β-Si3N4(0001) with 6.0 OH and 6.0 NH per nm², etch step (*N)2Si(OH)2 + H2O(g) + H2O(g) → (*N)Si(OH)3 + *NH + H2O(g) (H2O breaking the Si-N back bond, with a second H2O as the proton's relay; once the site has reacted with 1 H2O; the site also has a dative bond to *NH2), 1.50 nm² cell / HSE06-D3(BJ)//r2SCAN+rVV10 (remark: r2SCAN+rVV10 missed its lab check on barriers; a higher saddle may lie on the way; includes the relief of any strain from the step before; the saddle covers only part of the step; the surface is metastable, as it has a lower form) / energy barrier from the adsorbed reactants to the transition state: 1.45 eV / TS energy relative to isolated reactants: 0.25 eV / reverse barrier from the adsorbed products: 0.48 eV
bare Ru(0001), C atom (bonded to 3 C and Hf) of intact adsorbed Hf(MeCp)2Me(OMe), coverage 0.63 per nm² / r2SCAN ΔSCF on r2SCAN+rVV10 geometries (remark: its lab check passed, but had no case like this; partly dissociated, with a bond stretched by over 18%; at best metastable, as a reacted form is lower) / C 1s core-level binding energy (CLBE, Fermi-level reference, aligned to one measured peak): 284.83 eV
hydroxylated α-Al2O3 (0001) with a bridging OH density of 15.3 nm⁻², reaction O-GaMe2* + H2O → O-GaMe(OH)* + CH4 (co-reactant's ligand exchange; following O-H* + GaMe3 → O-GaMe2* + CH4; the grafted Ga is bonded to one O and one OH of the surface), simulation cell of area 1.37 nm² / transition-state theory on rev-vdW-DF2//r2SCAN+rVV10 (remark: r2SCAN+rVV10 missed its lab check on barriers) / common logarithm of the rate coefficient in s⁻¹ for reaction from the adsorbed state at T = 300 °C: 4.4 / common logarithm of the rate coefficient in s⁻¹ for reaction from the adsorbed state at T = 400 °C: 5.8
Ga-Zn-O in the amorphous phase (Ga:Zn at. ratio 5:1), O atom (bonded to 2 Ga and 1 Zn; 2.98 Å from the defect) at interstitial H (charge -1; as a hydroxyl; nearest metals Ga at 2.4 Å, Ga at 2.5 Å, Ga at 2.6 Å, Ga at 3.1 Å and Ga at 3.2 Å) / r²SCAN (remark: such values missed their lab check; a learned potential made the glass; metals trap two of the electrons; includes a lasting rearrangement of the glass) / ¹⁷O quadrupolar coupling constant C_Q: 4.85 MHz / electric field gradient asymmetry parameter: 0.45